crystal	symmetry	system	functional	result
Ti4Fe3PbO12	Im-3, cubic	-	r²SCAN+U	enthalpy of formation -2.54 eV/atom
Mn5Cs9F24	I4/mmm, tetragonal	-	r²SCAN+U	enthalpy of formation -2.98 eV/atom
AuFeBa2O6	Fm-3m, cubic	transition: Néel	r²SCAN linear response, Monte Carlo	linear-response Néel temperature TN 318 K
Sn3Cs4Br12	R-3m, rhombohedral	-	HSE06	theoretical smallest valence-to-conduction band separation at the same k-point 0.99 eV